{"formula": "Ba1 Fe1 K1 O3", "sg": "Cmce, orthorhombic", "case": "300 K", "xc": "r2SCAN+U", "frequency below which heat is carried (50%) [cm-1]": 55, "frequency below which heat is carried (90%) [cm-1]": 366}